Computed values

Within r²SCAN, fluorine hopping between interstitial positions in rhombohedral LaAlO3 (path: the lowest for long-range travel, charge -1) (remark: rough, as the host's stress is far from linear; a rival form or path lies close; depends on the cell's size; it may have changed its form; not checked against measurements) is found to have an E_m under [100] uniaxial stress at -1% strain (most favourable orientation) of 0.676 eV.